Simulation summary

At the optB88-vdW level, ZrWPBr [Pmm2] shows a density of states within about 0.2 eV of the Fermi energy of 0.325 states/eV per atom and a mean Fermi velocity ⟨vF⟩ of 4.931 10⁵ m/s.
At the PBE+D3(BJ) level, SbGaSe2Te [Cm, No. 8] (+2% biaxial strain parallel to (100), zero out-of-plane strain) (remark: doubtful) shows a density of states within about 0.2 eV of the Fermi energy of 0.143 states/eV per atom.
According to PBEsol, Ta2MoCN2 [Amm2, No. 38] has a density of states within about 0.2 eV of the Fermi energy of 0.181 states/eV per atom.
According to PBE, TiFe3O6 [R3, No. 146] has a density of states within about 0.2 eV of the Fermi energy of 0.605 states/eV per atom, a spin polarization near the Fermi level of -61.38 % and a largest atomic spin magnetic moment of 3.595 Bohr magnetons.